At the r2SCAN+rVV10 level, SnBi2Se4 in R-3m shows a DOS effective mass md* of the conduction band of 0.23 m_e, an effective DOS Nc (T = 300 K) of 2.8e+18 cm^-3, an energy separation to the next conduction band of 0.85 eV, a mh* of 0.38 m_e, a m*_DOS,h of 0.80 m_e and an effective density of states at the valence band edge at room temperature of 1.8e+19 cm^-3.

According to r2SCAN+rVV10, TlCsSiTe2S in C2/m has a zz component of the Si electric-field-gradient tensor in its principal axis system of 1.99 ×10²¹ V/m², an EFG asymmetry (Si) of 0.70, a zz component of the S electric-field-gradient tensor in its principal axis system of -12.1 ×10²¹ V/m², an EFG asymmetry (S) of 0.65, a modulus of the sulfur nuclear quadrupole coupling e²Qq/h of 20.3 MHz and a highest nuclear quadrupole resonance frequency of sulfur of 10.8 MHz.

At the r²SCAN level, AgCoCa2N in P4/mmm shows an optical dielectric constant (real part, 633 nm) of 0.08 and an imaginary dielectric function ε2(633 nm) of 12.

At the r²SCAN level, Ir5Ti4Zr in P4/mmm shows a N_4d(EF) of Zr in states/(eV·Zr atom) of 1.00, a N_3d(EF) of Ti in states/(eV·Ti atom) of 0.94 and a N_5d(EF) of Ir in states/(eV·Ir atom) of 0.33.

According to r2SCAN + spin-orbit coupling, ScMg3Co8 in P3m1 has a magnetic anisotropy constant K of 0.67 MJ/m³, a magnetic anisotropy energy (MAE) of 0.084 meV per magnetic atom, a μ₀H_K of 1.9 T, a magnetic hardness parameter κ of 1.03, an upper limit of the energy product of 158 kJ/m³ and a spin magnetization of 0.89 T.

According to r2SCAN+rVV10, NpPaSr2S6 in P21/c has a V/N of 26.5 Å³ per atom.

According to r²SCAN, Ag3Zn4 in Immm has an abs. cross section per particle volume (small sphere in water, 400–700 nm) of 16 μm²/μm³ and an abs. cross section per particle volume (small sphere in water, 700–1350 nm) of 2.1 μm²/μm³.

At the HSE level, Y6SbS4 in Cmcm shows a theoretical electronic band gap of 0.00 eV.